DFT results

According to RPBE on rescaled PBEsol geometries, (0001) cleavage through a layer of substitutional Mo on Co sites in Co (P6_3/mmc, #194) (Mo areal density 4.78 nm⁻², i.e. 1 per 4 in-plane primitive cells, uncharged cell, interlayer spacing 1.98 Å at the cut) (remark: the same calculation in PBEsol missed its lab check) has a change in relaxed ideal work of fracture per Mo atom (energy at the new surface minus that in the bulk, negative if embrittling) of 0.16 eV and a relaxed (W_sep − W_sep,pure)/W_sep,pure of 3.1 %.